First-principles data

rev-vdW-DF2 run on (101)-oriented tetragonal CaPd2Au4 surface (I4/mmm, No. 139), film thickness 8.4 Å finished: vacuum work function = 5.2 eV
DFT-r2SCAN run on RbIrPoO6 (P312), (11-20) surface, 5.5 Å film (remark: doubtful) finished: vacuum work function = 6.0 eV